Simulation summary

At the r²SCAN level, the (111) surface of Gd4Au2O9 [Pbcn] shows a surface energy of 1.20 J/m2.

According to r²SCAN+U (on a learned potential's structures, which DFT didn't relax again where its forces were small, with any size correction from that potential's own relaxations), tetragonal Cu2Ce9O20 [I4_1/a] (ion: O, by: vacancy, directions: 3) (remark: here with no correction for the supercell's size) has a migration barrier for O by vacancies in all three directions of 0.58 eV.

At the r²SCAN level, monoclinic WZr11C12 [C2/m] shows a net magnetic moment of 0.00 μB/atom.

At the HSE level, orthorhombic Cu2NdLaO2Se2 [Pmma] shows a density of 6.93 g/cm³ and an energy above competing phases of 1 meV/atom.

At the r²SCAN+rVV10 level, tetragonal CuRbTe [P4/nmm] shows a density of 5.36 g/cm³, an energy above competing phases of 96 meV/atom and a cohesive energy of 3.08 eV/atom.

At the HSE level, cubic cesium tetrahydroborate [F-43m] shows a theoretical band gap of 6.86 eV.

At the r²SCAN+U level, Na2Mn3O7 [P-1] shows a formation energy of -1.95 eV/atom.

According to r²SCAN+rVV10, orthorhombic PdNbTe5 [Pmma] has a formation energy of -0.39 eV/atom.

According to r²SCAN+U+rVV10, a (001)-oriented surface of monoclinic ordered W0.5Mo0.5O3 [P2_1/m] has a semilocal ionisation energy of 8.86 eV and a semilocal electron affinity of 6.89 eV.

According to r²SCAN+rVV10, BeZnAsI [P3m1] has a net magnetic moment of 0.00 μB/atom.

At the HSE level, LiCu3Ti2O6 [C2/m] shows a theoretical least direct gap of 2.53 eV.

According to DD-RSH-CAM with spin-orbit coupling, tetragonal barium tungstate has a theoretical excess of the least direct gap over the band gap by DD-RSH-CAM of 0.07 eV.

According to r²SCAN+rVV10, triclinic BeCaSi2S6 [P1] has a volume of 20.4 Å³/atom.

According to r²SCAN, Ir5Pt2 [R-3m] has a density of 22.09 g/cm³, an energy above competing phases of 17 meV/atom, a cohesive energy of 6.69 eV/atom and a states at Fermi level of 1.07 per eV per atom.

At the r²SCAN+rVV10 level, monoclinic V19Te16 [Pm] shows a largest atomic moment of 2.22 μB and a magnetisation of 0.00 T.

At the r²SCAN+D3 level, ZrCl3 [P63/mcm] shows a density of 3.10 g/cm³ and an energy above competing phases of 6 meV/atom. When ZrCl3 (hexagonal) is measured, the density is 3 g/cm³.

According to r²SCAN+U+rVV10, monoclinic Co2Ni2BaO8 [P2/m] has a shear modulus of 47 GPa and a Young's modulus of 122 GPa.

At the DD-RSH-CAM level, orthorhombic Al3BN4 [Pmn2_1] shows a theoretical excess of the least direct gap over the band gap by DD-RSH-CAM of 0.11 eV.

According to HSE, monoclinic CoAgP2S6 [C2] has a theoretical least direct gap of 1.49 eV.

At the HSE06+D3 level, tetragonal Na7AsS2 [I4/mmm] shows a theoretical band gap of 1.31 eV.

At the r²SCAN level, hexagonal Os6Ru45W4Ca [P-6m2] shows a density of 13.84 g/cm³, an energy above competing phases of 48 meV/atom and a states at Fermi level of 0.83 per eV per atom.

According to the study of adsorption in HSE06 (starting from r²SCAN's structures), a (001)-oriented surface of tetragonal AgPd9Ir4Cr8Mg2 [P4/mmm] has an adsorption energy of O by HSE06 of 0.52 eV.

At the r²SCAN level, tetragonal Cu4LaCsAs4 [P4/mmm] shows a surface energy of the lowest termination of the easiest face of 0.28 J/m².

According to HSE, tetragonal AlBeHgCuTe4 [I-4] has a theoretical band gap of 1.75 eV.